Computed values

## monoclinic HfO2 (space group P21/c), In on Hf's site next to Lu on Hf's site
hybrid DFT (HSE06) results
remark: the host may rearrange around In_Hf–Lu_Hf(0); the host may rearrange around In_Hf(+1)
E_bind for Fermi level at the host's own trapped hole's level (positive means attraction): 0.94 eV

## monoclinic ZrO2 (space group P21/c), La on Zr's site next to Ti on Zr's site
PBE0 results
remark: the host may rearrange around La_Zr–Ti_Zr(+2); the host may rearrange around La_Zr(+1)
E_bind for (La_Zr-Ti_Zr)^{••} formed from La_Zr^{•} + Ti_Zr^{•} (positive means attraction): 0.48 eV